According to PET-OMAD-S (machine-learned potential), RbSrCl2Br [P4/mbm] (remark: without LO-TO splitting) has a maximum zone-center phonon frequency (no LO-TO splitting) of 233 cm⁻¹.

According to PBEsol, MgAu2AgAl2 [P-3m1] (remark: without LO-TO splitting) has a maximum zone-center phonon frequency (no LO-TO splitting) of 273 cm⁻¹.

At the EAM (force field) level, PtNi4Cu4 [I4/mmm] (remark: without LO-TO splitting) shows a maximum zone-center phonon frequency (no LO-TO splitting) of 265 cm⁻¹.

At the r²SCAN level, KIn2ClBr2 [I4/mmm] (remark: without LO-TO splitting) shows a maximum zone-center phonon frequency (no LO-TO splitting) of 139 cm⁻¹.

At the PET-OMat-S+D3(BJ) (machine-learned potential) level, K5HBr4 [I4/mmm] (remark: without LO-TO splitting) shows a maximum zone-center phonon frequency (no LO-TO splitting) of 589 cm⁻¹.

According to PET-OMat-S (machine-learned potential), Zr2TiC2 [C2/m] (remark: without LO-TO splitting) has a maximum zone-center phonon frequency (no LO-TO splitting) of 596 cm⁻¹.

At the PET-OMAD-S (machine-learned potential) level, K2SCl6 [C2/m] (remark: without LO-TO splitting) shows a maximum zone-center phonon frequency (no LO-TO splitting) of 362 cm⁻¹.

At the PBEsol level, Sc6AsS5 [C2/m] (remark: without LO-TO splitting) shows a maximum zone-center phonon frequency (no LO-TO splitting) of 337 cm⁻¹.

At the PET-OMAD-S+D3(BJ) (machine-learned potential) level, InSbSe [Pm] (remark: without LO-TO splitting) shows a maximum zone-center phonon frequency (no LO-TO splitting) of 212 cm⁻¹.

At the PBEsol level, AgTl2CrCl6 [C2/m] (remark: without LO-TO splitting) shows a maximum zone-center phonon frequency (no LO-TO splitting) of 308 cm⁻¹.

At the PBEsol level, ZrIrPtZn [I-4m2] (remark: without LO-TO splitting) shows a maximum zone-center phonon frequency (no LO-TO splitting) of 229 cm⁻¹.

At the PET-OMAD-S (machine-learned potential) level, CsRbPdSe2 [Imm2] (remark: without LO-TO splitting) shows a maximum zone-center phonon frequency (no LO-TO splitting) of 231 cm⁻¹.

According to PBEsol, RhCu2Al3 [P4/mmm] (remark: without LO-TO splitting) has a maximum zone-center phonon frequency (no LO-TO splitting) of 352 cm⁻¹.

At the optB88-vdW level, Hf3S2SeTe3 [P31m] (remark: without LO-TO splitting) shows a maximum zone-center phonon frequency (no LO-TO splitting) of 271 cm⁻¹.

At the PET-MAD-S 1.6 (machine-learned potential) level, Ti6AuAs2 [P-62m] (remark: without LO-TO splitting) shows a maximum zone-center phonon frequency (no LO-TO splitting) of 300 cm⁻¹.

At the rVV10 level, Ni3GeTe2 [P6_3/mmc] (remark: without LO-TO splitting) shows a maximum zone-center phonon frequency (no LO-TO splitting) of 292 cm⁻¹.

According to SevenNet-l3i5 (machine-learned potential), Ti4SnN2O [P-6m2] (remark: without LO-TO splitting) has a maximum zone-center phonon frequency (no LO-TO splitting) of 532 cm⁻¹.

At the SevenNet-l3i5 (machine-learned potential) level, VPd2Zn [P4/mmm] (remark: without LO-TO splitting) shows a maximum zone-center phonon frequency (no LO-TO splitting) of 259 cm⁻¹.

According to SevenNet-l3i5 (machine-learned potential), Cu2HfS3 [P21/m] (remark: without LO-TO splitting) has a maximum zone-center phonon frequency (no LO-TO splitting) of 373 cm⁻¹.

According to PBEsol, ordered Y2AgIn0.5Ga0.5 [R-3m] (remark: without LO-TO splitting) has a maximum zone-center phonon frequency (no LO-TO splitting) of 158 cm⁻¹.

At the rVV10 level, P2WO8 [P-3m1] (remark: without LO-TO splitting) shows a maximum zone-center phonon frequency (no LO-TO splitting) of 1246 cm⁻¹.

At the PBEsol level, CoAgAl [I4mm] (remark: without LO-TO splitting) shows a maximum zone-center phonon frequency (no LO-TO splitting) of 315 cm⁻¹.

At the PET-OMat-S (machine-learned potential) level, VIr8Ni2 [C2/m] (remark: without LO-TO splitting) shows a maximum zone-center phonon frequency (no LO-TO splitting) of 240 cm⁻¹.

At the MACE-MPA-0 (machine-learned potential) level, CaMgP [I4/mmm] (remark: without LO-TO splitting) shows a maximum zone-center phonon frequency (no LO-TO splitting) of 252 cm⁻¹.